Calculated properties

Task: estimate the r²SCAN result for Mg₄ZrAg [P4/mmm].
Answer: imaginary part of the interband dielectric function at 3 eV 14 and imaginary part of the interband dielectric function at 5 eV 2.1

Q: What does r²SCAN give for AgCu₂TeSe [P2₁/m]?
A: The imaginary part of the interband dielectric function at 3 eV is 7.6 and the imaginary part of the interband dielectric function at 5 eV is 7.8.

Q: What does r²SCAN give for LaMnGa₆ [P4/mmm]?
A: The imaginary part of the interband dielectric function at 0.5 eV is 78, the imaginary part of the interband dielectric function at 0.75 eV is 50, the imaginary part of the interband dielectric function at 1 eV is 34, the imaginary part of the interband dielectric function at 1.25 eV is 34, the imaginary part of the interband dielectric function at 1.5 eV is 31 and the imaginary part of the interband dielectric function at 2 eV is 26.

Task: estimate the r²SCAN result for Ti₃TaNb₄ [Immm].
Answer: imaginary part of the interband dielectric function at 0.5 eV 125, imaginary part of the interband dielectric function at 0.75 eV 60, imaginary part of the interband dielectric function at 1 eV 40, imaginary part of the interband dielectric function at 1.25 eV 29, imaginary part of the interband dielectric function at 1.5 eV 20 and imaginary part of the interband dielectric function at 2 eV 15

Q: What does r²SCAN give for Mg₆AgIn₂ [P6̄2m]?
A: The imaginary part of the interband dielectric function at 3 eV is 7.2 and the imaginary part of the interband dielectric function at 5 eV is 1.4.

Task: estimate the r²SCAN result for Sc₄GaTe₂Se [P2/m].
Answer: imaginary part of the interband dielectric function at 3 eV 8.7 and imaginary part of the interband dielectric function at 5 eV 8.3

Task: estimate the r²SCAN result for HfZrMnRh [P4mm].
Answer: imaginary part of the interband dielectric function at 0.5 eV 73, imaginary part of the interband dielectric function at 0.75 eV 59, imaginary part of the interband dielectric function at 1 eV 39, imaginary part of the interband dielectric function at 1.25 eV 33, imaginary part of the interband dielectric function at 1.5 eV 25 and imaginary part of the interband dielectric function at 2 eV 21

Q: What does r²SCAN give for Ba₃Rh₃Sn [Cmcm]?
A: The imaginary part of the interband dielectric function at 0.5 eV is 37, the imaginary part of the interband dielectric function at 0.75 eV is 31, the imaginary part of the interband dielectric function at 1 eV is 22, the imaginary part of the interband dielectric function at 1.25 eV is 21, the imaginary part of the interband dielectric function at 1.5 eV is 22 and the imaginary part of the interband dielectric function at 2 eV is 16.

Task: estimate the r²SCAN result for LaMg9Ag3 [C2/m].
Answer: imaginary part of the interband dielectric function at 3 eV 9.0 and imaginary part of the interband dielectric function at 5 eV 2.3

Q: What does r²SCAN give for Ca₂CoAl₄Ge₂ [I4/mmm]?
A: The imaginary part of the interband dielectric function at 0.5 eV is 17, the imaginary part of the interband dielectric function at 0.75 eV is 17, the imaginary part of the interband dielectric function at 1 eV is 15, the imaginary part of the interband dielectric function at 1.25 eV is 13, the imaginary part of the interband dielectric function at 1.5 eV is 18 and the imaginary part of the interband dielectric function at 2 eV is 17.

Q: What does r2SCAN+rVV10 give for Ba₅LaS₆ [C2/m]?
A: The imaginary part of the interband dielectric function at 3 eV is 0.06 and the imaginary part of the interband dielectric function at 5 eV is 3.7.

Q: What does r²SCAN give for Sc₄Pt₃Ga [R3̄m]?
A: The imaginary part of the interband dielectric function at 3 eV is 7.3 and the imaginary part of the interband dielectric function at 5 eV is 14.

Task: estimate the r²SCAN result for SrRh₃BAs [Cmcm].
Answer: imaginary part of the interband dielectric function at 3 eV 11 and imaginary part of the interband dielectric function at 5 eV 6.1

Task: estimate the r²SCAN result for SrPdAgSb₂ [P4/nmm].
Answer: imaginary part of the interband dielectric function at 3 eV 10 and imaginary part of the interband dielectric function at 5 eV 7.6

Q: What does r²SCAN give for Ca₃Cu₃Ga₈ [Immm]?
A: The imaginary part of the interband dielectric function at 0.5 eV is 33, the imaginary part of the interband dielectric function at 0.75 eV is 26, the imaginary part of the interband dielectric function at 1 eV is 38, the imaginary part of the interband dielectric function at 1.25 eV is 44, the imaginary part of the interband dielectric function at 1.5 eV is 32 and the imaginary part of the interband dielectric function at 2 eV is 24.

Q: What does r²SCAN give for C36 Laves phase MgNi₂?
A: The imaginary part of the interband dielectric function at 3 eV is 8.7 and the imaginary part of the interband dielectric function at 5 eV is 6.4.

Q: What does r²SCAN give for SrPt2InGe [P4/nmm]?
A: The imaginary part of the interband dielectric function at 0.5 eV is 69, the imaginary part of the interband dielectric function at 0.75 eV is 45, the imaginary part of the interband dielectric function at 1 eV is 31, the imaginary part of the interband dielectric function at 1.25 eV is 18, the imaginary part of the interband dielectric function at 1.5 eV is 16 and the imaginary part of the interband dielectric function at 2 eV is 9.6.

Q: What does r²SCAN give for Cu₃ZnGe [R3̄m]?
A: The imaginary part of the interband dielectric function at 0.5 eV is 53, the imaginary part of the interband dielectric function at 0.75 eV is 61, the imaginary part of the interband dielectric function at 1 eV is 57, the imaginary part of the interband dielectric function at 1.25 eV is 74, the imaginary part of the interband dielectric function at 1.5 eV is 58 and the imaginary part of the interband dielectric function at 2 eV is 21.

Task: estimate the r2SCAN+U result for Sr₃Fe₂NbO₉ [P3̄m1].
Answer: imaginary part of the interband dielectric function at 0.5 eV 11, imaginary part of the interband dielectric function at 0.75 eV 11, imaginary part of the interband dielectric function at 1 eV 3.4, imaginary part of the interband dielectric function at 1.25 eV 3.2, imaginary part of the interband dielectric function at 1.5 eV 2.8 and imaginary part of the interband dielectric function at 2 eV 1.3

Task: estimate the r²SCAN result for Mg8Pd [I4/mmm].
Answer: imaginary part of the interband dielectric function at 0.5 eV 75, imaginary part of the interband dielectric function at 0.75 eV 39, imaginary part of the interband dielectric function at 1 eV 57, imaginary part of the interband dielectric function at 1.25 eV 63, imaginary part of the interband dielectric function at 1.5 eV 48 and imaginary part of the interband dielectric function at 2 eV 17

Q: What does r²SCAN give for Mg₂Rh₅B₂As [P4/mbm]?
A: The imaginary part of the interband dielectric function at 0.5 eV is 47, the imaginary part of the interband dielectric function at 0.75 eV is 33, the imaginary part of the interband dielectric function at 1 eV is 34, the imaginary part of the interband dielectric function at 1.25 eV is 27, the imaginary part of the interband dielectric function at 1.5 eV is 20 and the imaginary part of the interband dielectric function at 2 eV is 19.

Q: What does r²SCAN give for CaAg₂ [Fd3̄m]?
A: The imaginary part of the interband dielectric function at 3 eV is 2.2 and the imaginary part of the interband dielectric function at 5 eV is 4.7.

Q: What does r2SCAN+rVV10 give for Y₅BiTe₄ [I4/mmm]?
A: The imaginary part of the interband dielectric function at 3 eV is 5.1 and the imaginary part of the interband dielectric function at 5 eV is 8.8.

Task: estimate the r²SCAN result for YPd₄Sn₁₂ [Im3̄].
Answer: imaginary part of the interband dielectric function at 3 eV 14 and imaginary part of the interband dielectric function at 5 eV 4.6